Bi2MnZr6 (space group P-62m); r²SCAN; modulus of rigidity: 51 GPa; Young's modulus (Y): 132 GPa
InSiTe3 (space group R-3); r2SCAN+rVV10; modulus of rigidity: 15 GPa; Young's modulus (Y): 39 GPa
AlLiH4 (space group Pbcn); r²SCAN; modulus of rigidity: 44 GPa; Young's modulus (Y): 102 GPa
Ti4Ta (space group P-1); r²SCAN; modulus of rigidity: 24 GPa; Young's modulus (Y): 66 GPa
In4Zn2HgSe9 (space group P3m1); r2SCAN+rVV10; modulus of rigidity: 16 GPa; Young's modulus (Y): 43 GPa
ZnBeS2 (space group R3m); r²SCAN; modulus of rigidity: 47 GPa; Young's modulus (Y): 119 GPa
AlLaO3 (space group P21/m); r²SCAN; modulus of rigidity: 61 GPa; Young's modulus (Y): 157 GPa
Th5CdSe4 (space group R-3m); r2SCAN+rVV10; modulus of rigidity: 28 GPa; Young's modulus (Y): 76 GPa
MoMg3N4 (space group Pmn21); r²SCAN; modulus of rigidity: 60 GPa; Young's modulus (Y): 155 GPa
Ag5H2F12 (space group P21/c); r²SCAN; modulus of rigidity: 17 GPa; Young's modulus (Y): 45 GPa
ReCr2C (space group R-3m); r²SCAN; modulus of rigidity: 139 GPa; Young's modulus (Y): 357 GPa
Mo2W3AlO12 (space group Cmmm); r2SCAN+U; modulus of rigidity: 93 GPa; Young's modulus (Y): 247 GPa
Be2Mg3SiON4 (space group P3m1); r²SCAN; modulus of rigidity: 177 GPa; Young's modulus (Y): 414 GPa
FeW13Ti2 (space group R-3m); r²SCAN; modulus of rigidity: 117 GPa; Young's modulus (Y): 308 GPa
SnPbRbCs (space group C2/c); r2SCAN+rVV10; modulus of rigidity: 5 GPa; Young's modulus (Y): 14 GPa
ZnHgMg2Te4 (space group I-4); r2SCAN+rVV10; modulus of rigidity: 15 GPa; Young's modulus (Y): 41 GPa